Relaxed structures from a DFT study of OH adsorbed on Mo(321) precovered with 1.2 PhEt per nm²

They can include metastable forms and reference structures, such as a clean host or a free molecule. Learned potentials proposed many of the starting structures, and made any amorphous part.

A slab (C16H21Mo99O), relaxed in rev-vdW-DF2 with the first 45 atoms held:
137
Lattice="13.6343 0 0 -5.9991 12.2436 0 0 0 27.5" pbc="T T F"
Mo 0 0 6
Mo 2.363 1.36 6
Mo 4.727 2.721 6
Mo 7.09 4.081 6
Mo 9.453 5.442 6
Mo -1.818 6.802 6
Mo 0.545 8.162 6
Mo 2.909 9.523 6
Mo 5.272 10.883 6
Mo 9.271 0.291 6.841
Mo 11.635 1.652 6.841
Mo 0.364 3.012 6.841
Mo 2.727 4.373 6.841
Mo 5.09 5.733 6.841
Mo 7.453 7.093 6.841
Mo -3.818 8.454 6.841
Mo -1.454 9.814 6.841
Mo 0.909 11.175 6.841
Mo 4.908 0.583 7.683
Mo 7.272 1.943 7.683
Mo 9.635 3.304 7.683
Mo -1.636 4.664 7.683
Mo 0.727 6.025 7.683
Mo 3.09 7.385 7.683
Mo 5.454 8.745 7.683
Mo 7.817 10.106 7.683
Mo -3.454 11.466 7.683
Mo 0.545 0.875 8.525
Mo 2.909 2.235 8.525
Mo 5.272 3.595 8.525
Mo 7.635 4.956 8.525
Mo 9.998 6.316 8.525
Mo -1.272 7.677 8.525
Mo 1.091 9.037 8.525
Mo 3.454 10.397 8.525
Mo 5.817 11.758 8.525
Mo 9.817 1.166 9.366
Mo 12.18 2.526 9.366
Mo 0.909 3.887 9.366
Mo 3.272 5.247 9.366
Mo 5.636 6.608 9.366
Mo 7.999 7.968 9.366
Mo -3.272 9.328 9.366
Mo -0.909 10.689 9.366
Mo 1.454 12.049 9.366
Mo 3.092 0.115 10.216
Mo 5.462 1.471 10.215
Mo 7.826 2.837 10.21
Mo 10.183 4.194 10.23
Mo -1.095 5.562 10.221
Mo 1.263 6.919 10.213
Mo 3.638 8.276 10.221
Mo 6.004 9.637 10.216
Mo -5.27 10.999 10.206
Mo 8.207 5.861 11.048
Mo 1.655 9.93 11.039
Mo 4.018 11.294 11.037
Mo 12.377 0.413 11.089
Mo 1.12 1.781 11.068
Mo 3.481 3.13 11.063
Mo 5.853 4.5 11.068
Mo -3.077 7.215 11.051
Mo -0.723 8.577 11.094
Mo 3.804 6.128 11.846
Mo 8.02 0.685 11.871
Mo 10.382 2.063 11.928
Mo -0.88 3.439 11.909
Mo 1.476 4.795 11.898
Mo 6.175 7.491 11.908
Mo 8.559 8.85 11.868
Mo -2.721 10.239 11.92
Mo -0.355 11.575 11.881
Mo 4.214 9.111 12.731
Mo 3.693 0.979 12.794
Mo 6.024 2.331 12.762
Mo 8.388 3.747 12.767
Mo 10.752 5.06 12.762
Mo -0.549 6.43 12.778
Mo 1.85 7.798 12.762
Mo 6.538 10.493 12.773
Mo -4.707 11.878 12.778
Mo 6.302 5.345 13.443
Mo 12.924 1.25 13.492
Mo 1.612 2.602 13.481
Mo 3.965 3.981 13.467
Mo 8.698 6.794 13.548
Mo -0.184 9.441 13.453
Mo 2.188 10.85 13.536
Mo 4.531 12.08 13.641
Mo -2.585 8.023 13.652
Mo 8.489 1.691 14.242
Mo 10.978 2.867 14.245
Mo -0.339 4.248 14.232
Mo 2.049 5.625 14.224
Mo 6.228 0.126 14.326
Mo 4.312 6.969 14.309
Mo -4.612 9.813 14.258
Mo -2.095 11.047 14.258
Mo 6.751 8.307 14.365
C 9.957 6.956 15.62
C 3.408 11.103 15.617
H 10.212 5.908 15.811
C -2.575 7.897 15.846
C 1.966 11.42 15.847
C 8.539 7.31 15.887
O 5.328 7.837 15.912
H 3.688 10.072 15.856
C 4.466 12.087 15.86
C 10.02 1.237 16.048
C -2.977 9.308 15.994
C 7.628 0.566 16.227
H -1.026 6.448 16.186
H 6.086 10.713 16.167
C 8.252 8.71 16.27
H -2.164 9.991 16.341
C 8.673 1.533 16.445
H 10.806 1.937 16.419
H 7.981 6.525 16.411
H -0.51 8.115 16.413
C -4.305 9.652 16.433
H 1.42 10.625 16.369
H 12.502 0.151 16.478
C -1.351 7.42 16.602
C 5.704 11.642 16.619
H 5.583 7.268 16.664
H 6.687 0.742 16.773
H 8.439 2.49 16.919
H 7.358 8.917 16.867
H -4.485 10.607 16.933
C -1.613 7.294 18.108
C 5.424 11.436 18.114
H -2.426 6.578 18.305
H 4.67 10.648 18.265
H -1.906 8.262 18.545
H 11.044 0.116 18.578
H -0.713 6.941 18.634
H 6.34 11.141 18.649

A slab (C16H21Mo99O), relaxed in rev-vdW-DF2 with the first 45 atoms held:
137
Lattice="13.6343 0 0 -5.9991 12.2436 0 0 0 27.5" pbc="T T F"
Mo 0 0 6
Mo 2.363 1.36 6
Mo 4.727 2.721 6
Mo 7.09 4.081 6
Mo 9.453 5.442 6
Mo -1.818 6.802 6
Mo 0.545 8.162 6
Mo 2.909 9.523 6
Mo 5.272 10.883 6
Mo 9.271 0.291 6.841
Mo 11.635 1.652 6.841
Mo 0.364 3.012 6.841
Mo 2.727 4.373 6.841
Mo 5.09 5.733 6.841
Mo 7.453 7.093 6.841
Mo -3.818 8.454 6.841
Mo -1.454 9.814 6.841
Mo 0.909 11.175 6.841
Mo 4.908 0.583 7.683
Mo 7.272 1.943 7.683
Mo 9.635 3.304 7.683
Mo -1.636 4.664 7.683
Mo 0.727 6.025 7.683
Mo 3.09 7.385 7.683
Mo 5.454 8.745 7.683
Mo 7.817 10.106 7.683
Mo -3.454 11.466 7.683
Mo 0.545 0.875 8.525
Mo 2.909 2.235 8.525
Mo 5.272 3.595 8.525
Mo 7.635 4.956 8.525
Mo 9.998 6.316 8.525
Mo -1.272 7.677 8.525
Mo 1.091 9.037 8.525
Mo 3.454 10.397 8.525
Mo 5.817 11.758 8.525
Mo 9.817 1.166 9.366
Mo 12.18 2.526 9.366
Mo 0.909 3.887 9.366
Mo 3.272 5.247 9.366
Mo 5.636 6.608 9.366
Mo 7.999 7.968 9.366
Mo -3.272 9.328 9.366
Mo -0.909 10.689 9.366
Mo 1.454 12.049 9.366
Mo 3.093 0.113 10.21
Mo 5.454 1.481 10.208
Mo 7.819 2.84 10.219
Mo 10.185 4.189 10.216
Mo -1.085 5.557 10.207
Mo 1.268 6.915 10.221
Mo 3.633 8.278 10.218
Mo 5.999 9.634 10.224
Mo -5.272 10.999 10.224
Mo 12.38 0.407 11.041
Mo 1.111 1.766 11.042
Mo -0.699 8.577 11.039
Mo 1.655 9.936 11.044
Mo 3.47 3.13 11.084
Mo 5.843 4.506 11.066
Mo 8.207 5.867 11.068
Mo -3.052 7.22 11.071
Mo 4.012 11.299 11.091
Mo 8.005 0.712 11.925
Mo 10.371 2.051 11.881
Mo -0.891 3.407 11.871
Mo 1.461 4.778 11.922
Mo 3.817 6.138 11.859
Mo 6.184 7.51 11.922
Mo 8.553 8.867 11.892
Mo -2.717 10.219 11.878
Mo -0.353 11.571 11.867
Mo -4.69 11.844 12.741
Mo 3.634 0.981 12.777
Mo 6.018 2.37 12.778
Mo 8.417 3.689 12.79
Mo 10.748 5.051 12.758
Mo -0.527 6.465 12.772
Mo 1.863 7.756 12.76
Mo 4.169 9.128 12.774
Mo 6.566 10.511 12.776
Mo 12.917 1.338 13.544
Mo 4.003 4.021 13.474
Mo 6.33 5.339 13.461
Mo 8.668 6.681 13.48
Mo -2.588 8.069 13.46
Mo -0.188 9.502 13.526
Mo 4.538 12.159 13.456
Mo 1.625 2.564 13.615
Mo 2.159 10.73 13.626
Mo 6.135 0.317 14.243
Mo -0.427 4.426 14.247
Mo -4.544 9.652 14.211
Mo 8.611 1.521 14.263
Mo 10.948 2.852 14.318
Mo 2.08 5.607 14.255
Mo 4.355 7.007 14.332
Mo 6.762 8.343 14.289
Mo -2.138 11.041 14.332
C 1.012 9.704 15.639
C 0.488 1.663 15.653
H 1.301 8.667 15.831
C -0.424 10.016 15.85
H 0.801 0.643 15.887
C 12.674 1.944 15.85
C 1.479 2.703 15.854
O 5.457 7.88 15.906
C 2.045 10.698 15.858
C 1.023 4.079 16.105
C 1.625 12.082 16.085
H 2.463 2.413 16.237
C -1.33 3.335 16.217
H 3.018 10.367 16.233
H -3.022 11.369 16.209
C -0.784 11.407 16.233
H -0.975 9.209 16.345
H 12.137 1.143 16.371
C 6.267 0.128 16.453
H 8.403 0.536 16.461
C -0.337 4.349 16.48
H 1.791 4.787 16.489
H 5.797 7.315 16.623
H 11.333 3.487 16.725
H 6.027 1.082 16.933
H -1.727 5.923 16.928
H -0.035 6.426 16.923
C -2.132 11.653 16.881
H 3.743 0.491 17.047
C -0.712 5.608 17.226
H -2.347 9.785 18
C -2.37 10.87 18.176
H -3.351 11.122 18.604
C -0.643 5.407 18.747
H -1.592 11.114 18.915
H -1.332 4.614 19.072
H 0.372 5.12 19.059
H -0.915 6.332 19.276

A slab (C16H21Mo99O), relaxed in rev-vdW-DF2 with the first 45 atoms held:
137
Lattice="13.6343 0 0 -5.9991 12.2436 0 0 0 27.5" pbc="T T F"
Mo 0 0 6
Mo 2.363 1.36 6
Mo 4.727 2.721 6
Mo 7.09 4.081 6
Mo 9.453 5.442 6
Mo -1.818 6.802 6
Mo 0.545 8.162 6
Mo 2.909 9.523 6
Mo 5.272 10.883 6
Mo 9.271 0.291 6.841
Mo 11.635 1.652 6.841
Mo 0.364 3.012 6.841
Mo 2.727 4.373 6.841
Mo 5.09 5.733 6.841
Mo 7.453 7.093 6.841
Mo -3.818 8.454 6.841
Mo -1.454 9.814 6.841
Mo 0.909 11.175 6.841
Mo 4.908 0.583 7.683
Mo 7.272 1.943 7.683
Mo 9.635 3.304 7.683
Mo -1.636 4.664 7.683
Mo 0.727 6.025 7.683
Mo 3.09 7.385 7.683
Mo 5.454 8.745 7.683
Mo 7.817 10.106 7.683
Mo -3.454 11.466 7.683
Mo 0.545 0.875 8.525
Mo 2.909 2.235 8.525
Mo 5.272 3.595 8.525
Mo 7.635 4.956 8.525
Mo 9.998 6.316 8.525
Mo -1.272 7.677 8.525
Mo 1.091 9.037 8.525
Mo 3.454 10.397 8.525
Mo 5.817 11.758 8.525
Mo 9.817 1.166 9.366
Mo 12.18 2.526 9.366
Mo 0.909 3.887 9.366
Mo 3.272 5.247 9.366
Mo 5.636 6.608 9.366
Mo 7.999 7.968 9.366
Mo -3.272 9.328 9.366
Mo -0.909 10.689 9.366
Mo 1.454 12.049 9.366
Mo 3.093 0.112 10.229
Mo 5.455 1.476 10.213
Mo 7.817 2.838 10.206
Mo 10.181 4.202 10.219
Mo -1.083 5.55 10.215
Mo 1.279 6.915 10.209
Mo 3.638 8.273 10.225
Mo 5.99 9.644 10.214
Mo -5.275 10.995 10.219
Mo 1.113 1.769 11.041
Mo 3.468 3.131 11.037
Mo 1.665 9.934 11.041
Mo 4.015 11.297 11.045
Mo 12.369 0.414 11.091
Mo 5.83 4.493 11.088
Mo 8.207 5.858 11.064
Mo -3.064 7.223 11.069
Mo -0.691 8.584 11.069
Mo 8.012 0.689 11.866
Mo 10.365 2.073 11.92
Mo -0.905 3.413 11.883
Mo 1.478 4.766 11.875
Mo 3.831 6.145 11.93
Mo 6.205 7.519 11.9
Mo 8.539 8.859 11.864
Mo -2.731 10.22 11.915
Mo -0.356 11.575 11.875
Mo 3.683 0.945 12.753
Mo 5.991 2.34 12.768
Mo 8.378 3.728 12.776
Mo 10.776 5.053 12.795
Mo -0.517 6.407 12.758
Mo 1.839 7.829 12.765
Mo 4.218 9.133 12.765
Mo 6.558 10.506 12.78
Mo -4.72 11.866 12.751
Mo 12.899 1.278 13.452
Mo 1.636 2.686 13.535
Mo 6.365 5.348 13.485
Mo 8.706 6.717 13.473
Mo -2.591 8.036 13.451
Mo -0.242 9.427 13.466
Mo 2.177 10.862 13.527
Mo 3.985 3.916 13.641
Mo 4.517 12.104 13.639
Mo 8.474 1.667 14.245
Mo 1.95 5.777 14.244
Mo 4.425 6.95 14.242
Mo 6.204 0.096 14.318
Mo 10.968 2.88 14.26
Mo -0.322 4.211 14.323
Mo 6.795 8.362 14.253
Mo -4.6 9.712 14.307
Mo -2.129 11.05 14.288
C 2.848 2.936 15.616
C 3.401 11.069 15.606
H 3.121 1.901 15.846
C 1.408 3.255 15.844
H 3.679 10.03 15.817
C 1.961 11.383 15.839
C 3.911 3.914 15.862
O -3.451 10.561 15.873
C 4.465 12.041 15.857
C 10.02 1.193 16.038
C 3.469 5.306 16.059
C 7.625 0.526 16.23
H 5.52 2.529 16.158
C 1.073 4.647 16.219
H 6.057 10.633 16.193
H 1.411 10.585 16.349
C 8.672 1.492 16.442
H 10.806 1.894 16.404
H 0.858 2.462 16.362
C 2.123 5.609 16.448
H 4.256 6.004 16.428
H 12.519 0.067 16.45
H 5.955 4.205 16.469
C 5.149 3.461 16.615
H -3.129 9.98 16.585
C 5.698 11.589 16.618
H 6.695 0.687 16.798
H 0.132 4.825 16.765
H 8.447 2.448 16.922
H 1.891 6.566 16.922
C 4.877 3.257 18.111
C 5.426 11.434 18.12
H 4.107 2.486 18.269
H 4.636 10.689 18.301
H 11.095 0.142 18.565
H 5.791 2.938 18.637
H 4.522 4.186 18.584
H 6.332 11.107 18.651

A slab (C16H21Mo99O), relaxed in rev-vdW-DF2 with the first 45 atoms held:
137
Lattice="13.6343 0 0 -5.9991 12.2436 0 0 0 27.5" pbc="T T F"
Mo 0 0 6
Mo 2.363 1.36 6
Mo 4.727 2.721 6
Mo 7.09 4.081 6
Mo 9.453 5.442 6
Mo -1.818 6.802 6
Mo 0.545 8.162 6
Mo 2.909 9.523 6
Mo 5.272 10.883 6
Mo 9.271 0.291 6.841
Mo 11.635 1.652 6.841
Mo 0.364 3.012 6.841
Mo 2.727 4.373 6.841
Mo 5.09 5.733 6.841
Mo 7.453 7.093 6.841
Mo -3.818 8.454 6.841
Mo -1.454 9.814 6.841
Mo 0.909 11.175 6.841
Mo 4.908 0.583 7.683
Mo 7.272 1.943 7.683
Mo 9.635 3.304 7.683
Mo -1.636 4.664 7.683
Mo 0.727 6.025 7.683
Mo 3.09 7.385 7.683
Mo 5.454 8.745 7.683
Mo 7.817 10.106 7.683
Mo -3.454 11.466 7.683
Mo 0.545 0.875 8.525
Mo 2.909 2.235 8.525
Mo 5.272 3.595 8.525
Mo 7.635 4.956 8.525
Mo 9.998 6.316 8.525
Mo -1.272 7.677 8.525
Mo 1.091 9.037 8.525
Mo 3.454 10.397 8.525
Mo 5.817 11.758 8.525
Mo 9.817 1.166 9.366
Mo 12.18 2.526 9.366
Mo 0.909 3.887 9.366
Mo 3.272 5.247 9.366
Mo 5.636 6.608 9.366
Mo 7.999 7.968 9.366
Mo -3.272 9.328 9.366
Mo -0.909 10.689 9.366
Mo 1.454 12.049 9.366
Mo 3.091 0.116 10.206
Mo 5.455 1.481 10.22
Mo 7.824 2.83 10.216
Mo 10.188 4.196 10.209
Mo -1.089 5.552 10.224
Mo 1.263 6.923 10.212
Mo 3.632 8.274 10.218
Mo 6.002 9.636 10.229
Mo -5.269 10.997 10.211
Mo 12.38 0.408 11.038
Mo -3.056 7.216 11.043
Mo -0.71 8.577 11.046
Mo 4.021 11.292 11.041
Mo 1.109 1.774 11.086
Mo 3.483 3.138 11.062
Mo 5.844 4.503 11.069
Mo 8.218 5.866 11.069
Mo 1.646 9.939 11.088
Mo 8.005 0.694 11.88
Mo 10.386 2.046 11.872
Mo -0.897 3.42 11.93
Mo 1.478 4.799 11.899
Mo 3.809 6.139 11.868
Mo 6.171 7.497 11.913
Mo 8.555 8.856 11.875
Mo -2.716 10.211 11.872
Mo -0.358 11.592 11.925
Mo 6.584 10.463 12.745
Mo 3.653 1.009 12.779
Mo 6.051 2.329 12.797
Mo 8.394 3.692 12.755
Mo 10.743 5.109 12.77
Mo -0.51 6.405 12.766
Mo 1.826 7.788 12.786
Mo 4.183 9.149 12.75
Mo -4.733 11.858 12.776
Mo 6.316 5.312 13.45
Mo 1.635 2.632 13.483
Mo 3.984 3.995 13.472
Mo 8.668 6.724 13.462
Mo -2.551 8.149 13.54
Mo 2.174 10.805 13.452
Mo 4.551 12.215 13.541
Mo 12.902 1.191 13.617
Mo -0.203 9.374 13.621
Mo 10.858 3.066 14.247
Mo -0.304 4.231 14.243
Mo -2.233 11.224 14.249
Mo 6.242 0.161 14.266
Mo 8.589 1.494 14.318
Mo 2.065 5.641 14.254
Mo 4.294 6.99 14.309
Mo 6.749 8.305 14.265
Mo -4.515 9.662 14.333
C 11.755 0.279 15.649
C -1.345 8.421 15.649
C 10.31 0.573 15.849
C 12.756 1.309 15.855
H -1.039 7.394 15.863
O 5.458 7.826 15.88
C -2.791 8.712 15.854
C -0.336 9.439 15.863
H 6.058 11.499 15.885
C 12.311 2.686 16.111
C -0.776 10.818 16.099
H 0.102 1.011 16.242
C 9.95 1.967 16.213
H 0.642 9.127 16.243
H 8.229 10.012 16.204
C -3.169 10.098 16.243
H -3.323 7.9 16.363
H 3.768 12.02 16.37
C 10.954 2.971 16.479
H -0.549 3.388 16.49
C -2.138 11.078 16.473
H -0.009 11.524 16.485
H 5.793 7.208 16.555
H 8.984 2.125 16.728
H 9.583 4.559 16.932
H -2.354 5.042 16.936
C -4.527 10.322 16.878
H -2.402 12.033 16.937
H -4.675 11.402 17.034
C 10.593 4.23 17.232
H 8.937 8.461 18.016
C 8.879 9.546 18.18
H 7.887 9.774 18.596
C 10.654 4.018 18.752
H -3.991 9.82 18.923
H 9.955 3.23 19.069
H 11.664 3.719 19.067
H 10.389 4.943 19.285

A slab (C16H20Mo99), relaxed in rev-vdW-DF2 with the first 45 atoms held:
135
Lattice="13.6343 0 0 -5.9991 12.2436 0 0 0 27.5" pbc="T T F"
Mo 0 0 6
Mo 2.363 1.36 6
Mo 4.727 2.721 6
Mo 7.09 4.081 6
Mo 9.453 5.442 6
Mo -1.818 6.802 6
Mo 0.545 8.162 6
Mo 2.909 9.523 6
Mo 5.272 10.883 6
Mo 9.271 0.291 6.841
Mo 11.635 1.652 6.841
Mo 0.364 3.012 6.841
Mo 2.727 4.373 6.841
Mo 5.09 5.733 6.841
Mo 7.453 7.093 6.841
Mo -3.818 8.454 6.841
Mo -1.454 9.814 6.841
Mo 0.909 11.175 6.841
Mo 4.908 0.583 7.683
Mo 7.272 1.943 7.683
Mo 9.635 3.304 7.683
Mo -1.636 4.664 7.683
Mo 0.727 6.025 7.683
Mo 3.09 7.385 7.683
Mo 5.454 8.745 7.683
Mo 7.817 10.106 7.683
Mo -3.454 11.466 7.683
Mo 0.545 0.875 8.525
Mo 2.909 2.235 8.525
Mo 5.272 3.595 8.525
Mo 7.635 4.956 8.525
Mo 9.998 6.316 8.525
Mo -1.272 7.677 8.525
Mo 1.091 9.037 8.525
Mo 3.454 10.397 8.525
Mo 5.817 11.758 8.525
Mo 9.817 1.166 9.366
Mo 12.18 2.526 9.366
Mo 0.909 3.887 9.366
Mo 3.272 5.247 9.366
Mo 5.636 6.608 9.366
Mo 7.999 7.968 9.366
Mo -3.272 9.328 9.366
Mo -0.909 10.689 9.366
Mo 1.454 12.049 9.366
Mo 3.094 0.117 10.206
Mo 5.459 1.477 10.217
Mo 7.825 2.828 10.214
Mo 10.191 4.197 10.207
Mo -1.084 5.552 10.224
Mo 1.273 6.922 10.216
Mo 3.636 8.277 10.219
Mo 6.001 9.639 10.224
Mo -5.266 10.998 10.211
Mo 12.382 0.408 11.04
Mo -3.059 7.217 11.041
Mo -0.707 8.576 11.047
Mo 4.019 11.29 11.043
Mo 1.111 1.776 11.085
Mo 3.486 3.143 11.065
Mo 5.847 4.5 11.068
Mo 8.22 5.859 11.071
Mo 1.645 9.94 11.092
Mo 8.008 0.694 11.883
Mo 10.385 2.047 11.872
Mo -0.893 3.42 11.928
Mo 1.488 4.801 11.905
Mo 3.844 6.158 11.908
Mo 6.192 7.505 11.896
Mo 8.556 8.857 11.879
Mo -2.712 10.21 11.873
Mo -0.355 11.592 11.93
Mo 6.578 10.489 12.735
Mo 3.653 1.007 12.775
Mo 6.054 2.329 12.796
Mo 8.389 3.694 12.759
Mo 10.745 5.113 12.77
Mo -0.516 6.41 12.762
Mo 1.811 7.802 12.784
Mo 4.191 9.174 12.766
Mo -4.734 11.862 12.773
Mo 1.644 2.625 13.491
Mo 3.989 3.957 13.485
Mo 6.325 5.302 13.48
Mo 8.685 6.707 13.462
Mo -2.553 8.149 13.538
Mo 2.175 10.812 13.459
Mo 4.554 12.223 13.546
Mo 12.901 1.2 13.619
Mo -0.202 9.369 13.633
Mo 10.851 3.07 14.246
Mo -0.302 4.234 14.246
Mo 2.032 5.618 14.231
Mo 4.36 6.959 14.227
Mo 6.72 8.295 14.195
Mo -2.239 11.221 14.246
Mo 6.239 0.16 14.27
Mo 8.587 1.496 14.321
Mo -4.514 9.677 14.327
C 11.761 0.301 15.649
C -1.356 8.402 15.655
C 10.314 0.587 15.852
C 12.757 1.336 15.858
H -1.051 7.372 15.862
C -2.8 8.692 15.855
C -0.345 9.417 15.87
H 6.071 11.523 15.885
C -1.33 2.712 16.107
C -0.783 10.797 16.1
C 9.948 1.978 16.22
H 8.218 10.002 16.191
C -3.179 10.079 16.237
H 0.102 1.042 16.251
H 0.633 9.105 16.25
H -3.336 7.881 16.358
H 3.776 12.031 16.374
C 10.945 2.988 16.479
H -0.56 3.418 16.49
C -2.147 11.061 16.465
H -0.017 11.502 16.488
H 8.98 2.132 16.732
H 9.561 4.567 16.93
H -2.379 5.064 16.924
C -4.537 10.306 16.87
H -2.41 12.014 16.934
H -4.682 11.386 17.028
C 10.575 4.249 17.226
H 8.902 8.441 17.997
C 8.858 9.526 18.167
H 7.868 9.762 18.581
C 10.644 4.046 18.747
H -4.012 9.789 18.912
H 9.953 3.254 19.071
H 11.659 3.757 19.06
H 10.373 4.971 19.276
